DFT results

* PtPd8Sn2 (Immm), (001) surface, 5.9 Å film: HISS (remark: doubtful) average DOS within approximately ±0.2 eV of the Fermi level 0.416 states/eV per atom
* WMo2Co2 (I4mm), (110) surface, 8.8 Å film: DFT (PBEsol) average DOS within approximately ±0.2 eV of the Fermi level 1.062 states/eV per atom, spin polarization P close to the Fermi level -0.25 %, maximum local spin moment 0.449 Bohr magnetons
* (110)-oriented cubic Al₂CuRu surface (Fm3̄m), film thickness 8.4 Å: BEEF-vdW average DOS within approximately ±0.2 eV of the Fermi level 0.412 states/eV per atom
* tetragonal AgPdZn₂ (P4/mmm): HSE06 hybrid DFT average DOS within approximately ±0.2 eV of the Fermi level 0.289 states/eV per atom, mean Fermi speed 10.27 10⁵ m/s
* Zr3Sn (Cmcm): HSE06 hybrid DFT average DOS within approximately ±0.2 eV of the Fermi level 0.563 states/eV per atom
* (110)-oriented tetragonal CN₄Nb₄Ta surface (I4mm), film thickness 4.4 Å: DFT (PBEsol) average DOS within approximately ±0.2 eV of the Fermi level 0.562 states/eV per atom
* (110)-oriented orthorhombic AuRbTe₃U surface (Cmcm), film thickness 8.3 Å: DFT (PBEsol) average DOS within approximately ±0.2 eV of the Fermi level 1.039 states/eV per atom, spin polarization P close to the Fermi level 99.99 %, maximum local spin moment 2.019 Bohr magnetons
* cubic Ir₃W (Pm3̄m): DFT (PBEsol) average DOS within approximately ±0.2 eV of the Fermi level 0.690 states/eV per atom, mean Fermi speed 4.666 10⁵ m/s
* (101)-oriented tetragonal Cr₂RuV₃ surface (P4/mmm), film thickness 5.5 Å: DFT-LDA average DOS within approximately ±0.2 eV of the Fermi level 1.062 states/eV per atom
* Pd2In3 (P4/mbm): HSE06 hybrid DFT average DOS within approximately ±0.2 eV of the Fermi level 0.303 states/eV per atom
* (110)-oriented tetragonal Al₃Cu₄W surface (P4/mmm), film thickness 3.9 Å: DFT (PBEsol) average DOS within approximately ±0.2 eV of the Fermi level 0.403 states/eV per atom
* Bi₂La₃Se, (101̄0)-oriented film, around 12 Å in thickness, indices relative to the ordered structure's axes, outermost Bi exchanged for Sb: DFT (PBEsol) average DOS within approximately ±0.2 eV of the Fermi level 0.724 states/eV per atom
* Cs2BiF6 (P-3m1), (10-10) surface, 11.2 Å film: HSE06 hybrid DFT (remark: doubtful: the average over energy may be far from the value at the Fermi level itself, and can even change the other way) average DOS within approximately ±0.2 eV of the Fermi level 0.520 states/eV per atom
* (0001)-oriented hexagonal Co₂Sn₃ surface (P6₃/mmc), film thickness 6.3 Å: HSE06 hybrid DFT (remark: doubtful) average DOS within approximately ±0.2 eV of the Fermi level 0.309 states/eV per atom
* monoclinic ReS₄Se₂W₂ (Cm): HSE06+D3(BJ) average DOS within approximately ±0.2 eV of the Fermi level 0.292 states/eV per atom
* Co₃Ni₂Pt, (001)-oriented film, approximately 10 Å thick, with Ru on the outermost Co sites: HISS (remark: doubtful: the run may have ended in a false, metastable or unconverged electronic or spin state) average DOS within approximately ±0.2 eV of the Fermi level 0.208 states/eV per atom, spin polarization P close to the Fermi level -35.40 %, maximum local spin moment 2.381 Bohr magnetons